First-principles data

## rock salt AlN with Li on 4.17% of the cation sites and P on 4.17% of the cation sites, stress-free, one quasi-random Al44Li2P2N48 cell
LDA results
remark: not checked against measurements
lattice parameter a: 4.008 Å

## polar orthorhombic ZrO2 (space group 29) with cation-site Pr at 12.5% and compensating O vacancies on 3.12% of the O sublattice, stress-free, one quasi-random Zr28Pr4O62 cell
r2SCAN+rVV10 results
remark: not checked against measurements; the polar phase is strongly distorted
lattice parameter a: 5.262 Å
b-axis lattice constant: 5.135 Å
c: 5.181 Å

## Mg-Zr co-doped h-BN-like AlN (16.7% Mg, 16.7% Zr of cation sites), constrained to be planar, clamped to the wurtzite phase's (0001) plane at -3% biaxial strain, one quasi-random Al32Mg8Zr8N48 cell
PBEsol results
remark: not checked against measurements
lattice parameter a: 3.153 Å
c: 4.697 Å

## GdScO3 perovskite, (110) film at -2% biaxial strain, space group Pnma, pseudocubic axes a ≤ b
LDA results
remark: not checked against measurements
lattice parameter a: 3.930 Å
b-axis length: 3.930 Å
lattice constant c: 3.826 Å
V_cell/Z: 59.02 Å3
mean metal–anion–metal bridging angle between octahedra: 141.1 deg
largest departure of a unit-cell angle from 90°: 3.0 deg